Calculated properties

With r²SCAN+rVV10, we obtain for a Mn₄CsAsTe₃(001) slab in Amm2, no. 38 (remark: may be polar) a surface energy of 0.35 J/m2.
With PBEsol, we obtain for a Cr₆CN₃(112̄3) slab in R3, no. 146 (spin-unpolarized) a surface energy of 2.36 J/m2.
Calculations on an Al₃MnTi₄(001) slab in P4/mmm, no. 123 with PBEsol yield a surface energy of 2.19 J/m2.
With r²SCAN+rVV10, we obtain for a ZnHgMg₂Te₄(102) slab in I4̄, no. 82 a surface energy of 0.40 J/m2.
Calculations on a thiospinel Cr₄FeCuS₈(311) slab with r²SCAN yield a surface energy of 0.85 J/m2.
Calculations on an AlNiCo₃Si₃(121) slab in P1, no. 1 (spin-unpolarized) with r²SCAN yield a surface energy of 2.26 J/m2.
With r²SCAN, we obtain for a SnAgSc(311) slab in F4̄3m, no. 216 a surface energy of 1.36 J/m2.
With r²SCAN+rVV10, we obtain for the (210) surface plane of PdS₂O₇ (palladium(II) disulfate) in I4/m, no. 87 a surface energy of 0.12 J/m2.
Calculations on a ZnCo₂Ge(101̄0) slab in P6̄m2, no. 187 with r²SCAN yield a surface energy of 0.96 J/m2.
Calculations on the (210) surface of SnGe7 in P-43m with r²SCAN yield a surface energy of 1.01 J/m2.
Calculations on the (111) surface of HfTi4N in C2/c with r²SCAN yield a surface energy of 2.24 J/m2.
Calculations on a Sn₇GaV₁₄Nb₁₀H₂(001) slab in Pmmm, no. 47 with r²SCAN yield a surface energy of 1.94 J/m2.